Calculated properties

Na2AgAs in Cmcm; DFT (r2SCAN); mean Bader charge (Na): 0.82 e; mean Bader charge (Ag): -0.30 e; mean Bader charge (As): -1.33 e
Sn4SiAs6 in Cc; r2SCAN+rVV10; mean Bader charge (Sn): 0.71 e; mean Bader charge (Si): 1.44 e; mean Bader charge (As): -0.71 e
Ti2CrSr3O9 in C2/m, monoclinic; r2SCAN+U; mean Bader charge (Sr): 1.63 e; mean Bader charge (Cr): 2.10 e; mean Bader charge (Ti): 2.37 e; mean Bader charge (O): -1.30 e
Ga3ZnPd4Ba2 in P-4m2, tetragonal; DFT (r2SCAN); mean Bader charge (Ba): 1.27 e; mean Bader charge (Pd): -0.82 e; mean Bader charge (Zn): 0.18 e; mean Bader charge (Ga): 0.18 e
Zr4AuC2Bi in P-6m2, hexagonal; DFT (r2SCAN); mean Bader charge (Zr): 1.67 e; mean Bader charge (Au): -1.35 e; mean Bader charge (C): -2.21 e; mean Bader charge (Bi): -0.91 e
Pt3LaBa4O12 in C2/m, monoclinic; DFT (r2SCAN); mean Bader charge (Ba): 1.62 e; mean Bader charge (La): 2.08 e; mean Bader charge (Pt): 1.58 e; mean Bader charge (O): -1.11 e
AgPt4Ca5 in P4/mmm, tetragonal; DFT (r2SCAN); mean Bader charge (Ca): 1.36 e; mean Bader charge (Pt): -1.46 e; mean Bader charge (Ag): -0.99 e
AgPd2Ca2 in Immm, orthorhombic; DFT (r2SCAN); mean Bader charge (Ca): 1.37 e; mean Bader charge (Pd): -1.08 e; mean Bader charge (Ag): -0.57 e
Ru2YGe2B in P4/mmm, tetragonal; DFT (r2SCAN); mean Bader charge (Y): 1.74 e; mean Bader charge (Ru): -0.37 e; mean Bader charge (Ge): -0.32 e; mean Bader charge (B): -0.36 e
TlCuSnTe3 in P21/m; r2SCAN+rVV10; mean Bader charge (Tl): 0.46 e; mean Bader charge (Cu): 0.19 e; mean Bader charge (Sn): 0.86 e; mean Bader charge (Te): -0.50 e
SrCa2Te3O9 in P21, monoclinic; DFT (r2SCAN); mean Bader charge (Sr): 1.66 e; mean Bader charge (Ca): 1.65 e; mean Bader charge (Te): 2.26 e; mean Bader charge (O): -1.30 e
ScLa4Te5 in I4/mmm, tetragonal; r2SCAN+rVV10; mean Bader charge (La): 1.46 e; mean Bader charge (Sc): 1.56 e; mean Bader charge (Te): -1.48 e
AlInTi4N2 in P-6m2, hexagonal; DFT (r2SCAN); mean Bader charge (Ti): 1.39 e; mean Bader charge (In): -0.86 e; mean Bader charge (Al): -0.86 e; mean Bader charge (N): -1.92 e
Pd2RhSc6 in Immm, orthorhombic; DFT (r2SCAN); mean Bader charge (Sc): 1.18 e; mean Bader charge (Rh): -3.06 e; mean Bader charge (Pd): -2.00 e
Cu3Zr3O in Fd-3m, cubic; DFT (r2SCAN); mean Bader charge (Zr): 1.29 e; mean Bader charge (Cu): -0.78 e; mean Bader charge (O): -1.52 e
Ba2Au3Al5 in Ibam; DFT (r2SCAN); mean Bader charge (Ba): 1.24 e; mean Bader charge (Au): -2.24 e; mean Bader charge (Al): 0.85 e
C28H30MnN4O8 in P-1, triclinic; r2SCAN+rVV10; mean Bader charge (N): -1.35 e; mean Bader charge (H): 0.20 e; mean Bader charge (Mn): 1.59 e; mean Bader charge (C): 0.29 e; mean Bader charge (O): -1.28 e
PdNbMnSe4 in Cm, monoclinic; DFT (r2SCAN); mean Bader charge (Mn): 1.13 e; mean Bader charge (Pd): 0.04 e; mean Bader charge (Nb): 1.62 e; mean Bader charge (Se): -0.70 e
Li3B5O8(OH)2 in P41212; DFT (r2SCAN); mean Bader charge (Li): 0.91 e; mean Bader charge (H): 0.61 e; mean Bader charge (B): 2.43 e; mean Bader charge (O): -1.61 e
KLiNp2Se4 in Cmcm; r2SCAN+rVV10; mean Bader charge (K): 0.83 e; mean Bader charge (Li): 0.87 e; mean Bader charge (Np): 1.78 e; mean Bader charge (Se): -1.31 e
CPO2NF2 in I-4, tetragonal; r2SCAN+rVV10; mean Bader charge (C): 2.21 e; mean Bader charge (P): 3.87 e; mean Bader charge (O): -1.33 e; mean Bader charge (N): -1.78 e; mean Bader charge (F): -0.82 e
ZnV12Ge3 in Pmmm, orthorhombic; DFT (r2SCAN); mean Bader charge (V): 0.44 e; mean Bader charge (Zn): -1.10 e; mean Bader charge (Ge): -1.41 e
Sn2In3AuS8 in R3m, rhombohedral; DFT (r2SCAN); mean Bader charge (Au): 0.24 e; mean Bader charge (In): 1.43 e; mean Bader charge (Sn): 1.37 e; mean Bader charge (S): -0.91 e
Ga4Zr3Y2 in P21/c, monoclinic; DFT (r2SCAN); mean Bader charge (Y): 1.59 e; mean Bader charge (Zr): 1.19 e; mean Bader charge (Ga): -1.69 e